Simulation summary

- tetragonal Sc2Zr2FeRuCo2 (I4mm, tetragonal): HISS transverse speed of sound in a polycrystal 3.668 km/s, elastic Debye temperature 482.6 K
- monoclinic Ag3In2GaO6 (C2/m, monoclinic): PET-OMAD-S (machine-learned potential) transverse speed of sound in a polycrystal 2.225 km/s, elastic Debye temperature 312.2 K
- monoclinic Ag4SiGeSeS5 (Cm, monoclinic): SevenNet-l3i5 (machine-learned potential) transverse speed of sound in a polycrystal 1.617 km/s, elastic Debye temperature 190.7 K
- GdSnO (P4/nmm): r2SCAN meta-GGA transverse speed of sound in a polycrystal 1.981 km/s, elastic Debye temperature 239.9 K
- rhombohedral CdIrF6 (R-3, rhombohedral): GGA-PBEsol transverse speed of sound in a polycrystal 1.484 km/s, elastic Debye temperature 203.2 K
- monoclinic Ba5Sr3Au4 (Cm, monoclinic): GGA-PBEsol transverse speed of sound in a polycrystal 1.088 km/s, elastic Debye temperature 102.2 K
- monoclinic Cd2Zn2STe2Se (Pm, monoclinic): GGA-PBEsol transverse speed of sound in a polycrystal 1.874 km/s, elastic Debye temperature 208.4 K
- monoclinic Ag2AcLaSe4 (P2/m, monoclinic): GGA-PBEsol transverse speed of sound in a polycrystal 1.448 km/s, elastic Debye temperature 165.7 K
- orthorhombic PbSi5C6 (C222, orthorhombic): GFN1-xTB (tight binding) transverse speed of sound in a polycrystal 4.979 km/s, elastic Debye temperature 717.4 K
- monoclinic In3AlGa2P5Bi (Cm, monoclinic): GGA-PBEsol transverse speed of sound in a polycrystal 2.575 km/s, elastic Debye temperature 294.7 K
- tetragonal Mn4Al3In (I4/mmm, tetragonal): MACE-MPA-0 (machine-learned potential) (remark: doubtful: it relaxed to a cell whose proportions differ from the given one's by over 8%) transverse speed of sound in a polycrystal 3.226 km/s, elastic Debye temperature 440.8 K
- cubic Ca3CdO4 (Pm-3m, cubic): MACE-MPA-0 (machine-learned potential) transverse speed of sound in a polycrystal 3.881 km/s, elastic Debye temperature 532.2 K
- monoclinic Li2ZnBr3Cl (Cm, monoclinic): GGA-PBEsol transverse speed of sound in a polycrystal 1.385 km/s, elastic Debye temperature 156.6 K
- monoclinic Ti3Zn6Si2Ge (C2/m, monoclinic): PET-MAD-S 1.6 (machine-learned potential) transverse speed of sound in a polycrystal 2.981 km/s, elastic Debye temperature 407.1 K
- Mo4IrRh3 (I4/mmm): PET-OMAD-S (machine-learned potential) transverse speed of sound in a polycrystal 3.395 km/s, elastic Debye temperature 463.1 K
- TiNi3Pt (Cm): SevenNet-l3i5 (machine-learned potential) transverse speed of sound in a polycrystal 2.290 km/s, elastic Debye temperature 329.8 K
- monoclinic Fr2Rb2Cu3AgTe4 (Cm, monoclinic): PET-MAD-S 1.6 (machine-learned potential) transverse speed of sound in a polycrystal 1.639 km/s, elastic Debye temperature 167.6 K
- orthorhombic Zn3SSeTe (Imm2, orthorhombic): GGA-PBEsol transverse speed of sound in a polycrystal 2.318 km/s, elastic Debye temperature 271.3 K
- monoclinic Sc6As3TeSe2 (C2/m, monoclinic): PET-MAD-S 1.6 (machine-learned potential) transverse speed of sound in a polycrystal 3.138 km/s, elastic Debye temperature 373.4 K
- B2NP (P-4m2): GGA-PBEsol transverse speed of sound in a polycrystal 8.079 km/s, elastic Debye temperature 1294 K
- La2FeNiO6 (R-3): GGA-PBEsol transverse speed of sound in a polycrystal 2.344 km/s, elastic Debye temperature 353.7 K
- Cs2CrF5 (P4/mmm): GGA-PBEsol transverse speed of sound in a polycrystal 1.914 km/s, elastic Debye temperature 229.6 K
- tetragonal PdPt5Fe2 (I4/mmm, tetragonal): GGA-PBEsol (remark: not the ground state) transverse speed of sound in a polycrystal 2.289 km/s, elastic Debye temperature 315.1 K
- monoclinic FeCoSnSi3 (C2, monoclinic): PET-OMat-S (machine-learned potential) transverse speed of sound in a polycrystal 3.494 km/s, elastic Debye temperature 483.2 K
- monoclinic KNaIn2Br4 (P2/m, monoclinic): GGA-PBEsol transverse speed of sound in a polycrystal 1.387 km/s, elastic Debye temperature 144.6 K
- triclinic Tl2SeSO5 (P1, triclinic): GGA-PBEsol transverse speed of sound in a polycrystal 1.005 km/s, elastic Debye temperature 126.6 K
- orthorhombic CsRbO2 (C222_1, orthorhombic): MACE-MPA-0 (machine-learned potential) transverse speed of sound in a polycrystal 1.275 km/s, elastic Debye temperature 143.7 K
- Ir4In4AlB (C2/m): GGA-PBEsol transverse speed of sound in a polycrystal 2.311 km/s, elastic Debye temperature 302.2 K
- Pd3Pt3Ag2 (C2/m): GGA-PBEsol transverse speed of sound in a polycrystal 2.103 km/s, elastic Debye temperature 284.9 K
- orthorhombic Ca2Mg2Au4AlGa (C222, orthorhombic): PET-OMat-S (machine-learned potential) transverse speed of sound in a polycrystal 1.369 km/s, elastic Debye temperature 165.0 K
- orthorhombic Rb3AgI2 (Immm, orthorhombic): HSE03 transverse speed of sound in a polycrystal 1.162 km/s, elastic Debye temperature 103.3 K
- tetragonal HfPd2Mn (I4/mmm, tetragonal): GGA-PBEsol transverse speed of sound in a polycrystal 2.409 km/s, elastic Debye temperature 322.5 K